| compound | case | method | remark | result |
|---|---|---|---|---|
| wurtzite AlN(0001) film sandwiched between Ni-terminated NiSi₂(001) electrodes under short-circuit conditions | 8 cation planes thick, fluorite-type NiSi2 strained to fit the film, abrupt single-domain model, at the interface that the polarization points toward | r²SCAN+rVV10 | not checked against measurements; an electrode reconstructed | areal density of contacts between aluminum in the film and silicon in the electrode 1.3 per nm²; minimum distance between Al in the film and Si in the electrode 2.76 angstrom; mean contact distance between the film's aluminum and the electrode's silicon atoms 2.76 angstrom |
| a shorted capacitor of wurtzite AlN (0001) between WSi2(110) electrodes | 8 cation planes thick, tetragonal WSi2 strained to fit the film, abrupt single-domain model, at the interface that the polarization points away from | r²SCAN+rVV10 | not checked against measurements; an electrode reconstructed | areal density of contacts between aluminum in the film and silicon in the electrode 1.3 per nm²; minimum distance between Al in the film and Si in the electrode 2.71 angstrom; mean contact distance between the film's aluminum and the electrode's silicon atoms 2.71 angstrom; areal density of contacts between aluminum in the film and tungsten in the electrode 6.7 per nm²; minimum distance between Al in the film and W in the electrode 3.06 angstrom; mean contact distance between the film's aluminum and the electrode's tungsten atoms 3.19 angstrom |